Simulation summary

C-doped BaZrO3 perovskite (1 C replacing Zr per 8 f.u.) (stress-free, space group Cm, pseudocubic axes a ≤ b ≤ c) was studied in DFT-PBEsol (remark: not checked against measurements; includes local shifts around the defects), where its mean polar displacement of Zr along a equals 0.061 Å, its mean polar displacement of Zr along b equals 0.045 Å and its mean polar displacement of Zr along c equals 0.045 Å.
perovskite SrZrO3 with 1 Cd for Sr in 8 formula units (stress-free, space group Pm, pseudocubic axes a ≤ b ≤ c) was studied in r²SCAN+rVV10 (remark: not checked against measurements; includes local shifts around the defects), where its mean polar displacement of Zr along a equals 0.013 Å, its mean polar displacement of Zr along b equals 0.003 Å and its mean polar displacement of Zr along c equals 0.000 Å.